Calculated properties

We ran r²SCAN+SOC on Sr2P (11-20) (R-3m, No. 166) (8.8 Å film) and found that its electron affinity χ is 2.43 eV.
When a 2D slab of LiZnCl3 (Cmc2_1, No. 36) (1 layer) is calculated with HSE03, the electron affinity χ is 2.61 eV.
We ran r²SCAN on a (001) surface slab of Ba2CuP2O8 (about 13 Å thick, with S for the outermost O) and found that its electron affinity χ is 6.43 eV.
We ran HSE on Zr2N2O (101) (I4/mmm, No. 139) (7.5 Å film) and found that its electron affinity χ is 2.18 eV.
When CsNaPo (100) (P4/nmm, No. 129) (10.7 Å film) is calculated with HSEsol, the electron affinity χ is 1.96 eV.
We ran HSE on SrTe3 (100) (P-42_1m, No. 113) (7.8 Å film) and found that its electron affinity χ is 3.92 eV.
We ran r²SCAN-L on a sheet of In6Ga2TeSe7 (remark: doubtful) and found that its electron affinity χ is 4.10 eV.
We ran DFT-LDA on a 2D slab of Hf2ZrS4Se2 and found that its electron affinity χ is 5.35 eV.